Computed values

Formula & Case & Theory & Remark & Result \\
\hline
the gas-phase reaction Al(tBu)3 + HF → Al(tBu)2F + isobutane & - & PBE0-D3(BJ) & not checked against measurements; the reactants first form a complex; the barrier from the reactants' complex may be much higher & single-step enthalpy barrier at 298 K from separated reactants -31.1 kJ mol⁻¹; entropy of activation at 298 K and 1 bar (elementary step, from separated reactants) -145 J/(mol K) \\
gas-phase reaction Mo((CH3)3CN)2Cl2 → Mo((CH3)3CN)(NH)Cl2 + CH3C(CH2)CH3 & - & r²SCAN-D4//PBE0-D3(BJ) & the same calculation in ωB97M-V missed its lab check on main-group barriers & Eyring activation enthalpy at 298 K (single step) 221.6 kJ mol⁻¹ \\
gas-phase reaction Si(CH3)3(OCH3) + cyclo[CH2SiH2CH2SiH2] → Si(CH3)3(CH2SiH2CH2SiH2OCH3) & second reactant: a molecular model of a carbosilane ring of two Si; surface modeled: a low-k organosilicate & ωB97M-V//ωB97X-D3(BJ) & not checked against measurements & enthalpy barrier at 298 K with respect to the free reactants on the singlet potential energy surface 155.3 kJ mol⁻¹ \\
the gas-phase reaction EtCpH → cyclo[C(CHCH3)CHCHCHCH] + H2 & EtCpH: 1-ethylcyclopentadiene & RPBE//PBE0-D3(BJ) & the same calculation in ωB97M-V missed its lab check on main-group barriers & Eyring activation enthalpy at 298 K (single step) 350.4 kJ mol⁻¹ \\
gas-phase reaction SiMe2Cl2 + NH3 → SiMe2Cl(NH2) + HCl & - & ωB97M-V//PBE0-D3(BJ) & not checked against measurements; the barrier from the reactants' complex may be much higher & single-step enthalpy barrier at 298 K from separated reactants 40.8 kJ mol⁻¹; ΔG^‡ at 298 K, 1 bar for one step, referenced to isolated reactants 85 kJ mol⁻¹; ΔG^‡ at 500 K, 1 bar for one step, referenced to isolated reactants 117 kJ mol⁻¹; ΔG^‡ at 700 K, 1 bar for one step, referenced to isolated reactants 149 kJ mol⁻¹ \\
gas-phase reaction Al(N(CH3)2)I2 → AlHI2 + CH3NCH2 & - & PBE0-D3(BJ) & the same calculation in ωB97M-V missed its lab check on main-group barriers; the saddle lies below the separated products & Eyring activation enthalpy at 298 K (single step) 158.3 kJ mol⁻¹; S(TS) − S(reactants) at 298 K and 1 bar, single step 5 J/(mol K) \\
the gas-phase reaction Ti(C5Me5)(OMe)3 + H2O → Ti(C5Me5)(OH)(OMe)2 + MeOH & - & PBE0-D3(BJ) & not checked against measurements; the barrier from the reactants' complex may be much higher & single-step enthalpy barrier at 298 K from separated reactants 16.4 kJ mol⁻¹; entropy of activation at 298 K and 1 bar (elementary step, from separated reactants) -178 J/(mol K) \\
gas-phase reaction RuHBr2 → RuBr + HBr & - & CCSD(T)//PBE0-D3(BJ) & not checked against measurements; the saddle lies below the separated products; the program warned about an electronic state & one-step enthalpy of the transition state relative to the reactants at 298 K 138.3 kJ mol⁻¹ \\
gas-phase abstraction Rh(cod)Cp + H → Rh(cyclo[CH2CH2CHCHCH2CHCHCH])Cp + H2 & cod: 1,5-cyclooctadiene & PBE0-D3(BJ)//ωB97X-D3(BJ) & the same calculation in ωB97M-V missed its lab check on activation energies & 298 K activation enthalpy for the doublet channel measured from the separated-reactant asymptote -0.8 kJ mol⁻¹ \\
the gas-phase reaction Hf(MeCp)2Me(OMe) + NH3 → Hf(MeCp)2Me(NH2) + MeOH & - & PBE0-D3(BJ)//ωB97M-V & not checked against measurements; the barrier from the reactants' complex may be much higher & single-step enthalpy barrier at 298 K from separated reactants 72.4 kJ mol⁻¹ \\
the gas-phase reaction PEt3 + H2O → PEt2(OH) + C2H6 & - & PBE0-D3(BJ) & not checked against measurements; the barrier from the reactants' complex may be much higher & single-step enthalpy barrier at 298 K from separated reactants 294.4 kJ mol⁻¹; entropy of activation at 298 K and 1 bar (elementary step, from separated reactants) -147 J/(mol K) \\
gas-phase formation of SiCl$_{3}$I and SiH$_{3}$I from SiHCl$_{3}$ and SiH$_{2}$I$_{2}$ via ligand exchange & - & ωB97M-V//ωB97X-D3(BJ) & not checked against measurements & enthalpy barrier at 298 K with respect to the free reactants on the singlet potential energy surface 199.9 kJ mol⁻¹ \\
gas-phase reaction ReO3(OiPr) → ReO3(OH) + propene & - & CCSD(T)//PBE0-D3(BJ) & not checked against measurements & one-step enthalpy of the transition state relative to the reactants at 298 K 189.2 kJ mol⁻¹ \\
gas-phase reaction SiH4 + H2O → SiH3(OH) + H2 & - & PBE0-D3(BJ) & not checked against measurements; the barrier from the reactants' complex may be much higher & single-step enthalpy barrier at 298 K from separated reactants 144.1 kJ mol⁻¹; entropy of activation at 298 K and 1 bar (elementary step, from separated reactants) -119 J/(mol K) \\
gas-phase reaction Al(N(CH3)2)2(CH3O) → AlH(N(CH3)2)2 + HCHO & - & r²SCAN-D4//PBE0-D3(BJ) & the same calculation in ωB97M-V missed its lab check on main-group barriers; the saddle lies below the separated products & Eyring activation enthalpy at 298 K (single step) 198.6 kJ mol⁻¹ \\
gas-phase reaction Mo(OEt)5 → Mo(OH)(OEt)4 + C2H4 & - & ωB97M(2)//PBE0-D3(BJ) & not checked against measurements & one-step enthalpy of the transition state relative to the reactants at 298 K 228.8 kJ mol⁻¹ \\
gas-phase reaction GeCl3(OtBu) → GeCl3(OH) + Me2C=CH2 & - & CCSD(T)//PBE0-D3(BJ) & not checked against measurements & one-step enthalpy of the transition state relative to the reactants at 298 K 207.6 kJ mol⁻¹ \\
gas-phase reaction HMe-amd → CH3NC(CH3)NCH2 + H2 & HMe-amd: N,N'-dimethylacetamidine & PBE0-D3(BJ) & the same calculation in ωB97M-V missed its lab check on main-group barriers & Eyring activation enthalpy at 298 K (single step) 308.3 kJ mol⁻¹; S(TS) − S(reactants) at 298 K and 1 bar, single step -17 J/(mol K) \\
gas-phase reaction C6H5NH2 + Si(NH2)(OSiH3)3 → NH3 + Si(OSiH3)3(NHC6H5) & second reactant: a molecular model of an amino group on oxide; surface modeled: silicon oxynitride & PW6B95-D3(BJ)//ωB97X-D3(BJ) & not checked against measurements & enthalpy barrier at 298 K with respect to the free reactants on the singlet potential energy surface 105.2 kJ mol⁻¹ \\
formation of GeH$_{3}$SiH$_{3}$ from SiH$_{4}$ and GeH$_{2}$ via gas-phase insertion & - & PBE0-D3(BJ)//ωB97X-D3(BJ) & the same calculation in ωB97M-V missed its lab check on activation energies & enthalpy barrier at 298 K with respect to the free reactants on the singlet potential energy surface -37.9 kJ mol⁻¹ \\
gas-phase reaction MoHF5 → MoF4 + HF & - & ωB97M(2)//PBE0-D3(BJ) & not checked against measurements; the products need a change of spin & one-step enthalpy of the transition state relative to the reactants at 298 K 67.1 kJ mol⁻¹ \\
oxidative addition Ir(acac)(cod)(g) + SiH$_{4}$(g) → IrH(SiH$_{3}$)(acac)(cod)(g) & acac: acetylacetonate, cod: 1,5-cyclooctadiene & PW6B95-D3(BJ)//ωB97X-D3(BJ) & the same calculation in ωB97M-V missed its lab check on activation energies & enthalpy barrier at 298 K with respect to the free reactants on the singlet potential energy surface 25.5 kJ mol⁻¹ \\
the gas-phase reaction AlMe3 + H2O → AlMe2(OH) + CH4 & - & r²SCAN-D4//PBE0-D3(BJ) & not checked against measurements; the reactants first form a complex; the barrier from the reactants' complex may be much higher & single-step enthalpy barrier at 298 K from separated reactants -31.8 kJ mol⁻¹ \\
gas-phase reaction SnCl3(StBu) → SnCl3(SH) + Me2C=CH2 & - & CCSD(T)//PBE0-D3(BJ) & not checked against measurements & one-step enthalpy of the transition state relative to the reactants at 298 K 191.1 kJ mol⁻¹ \\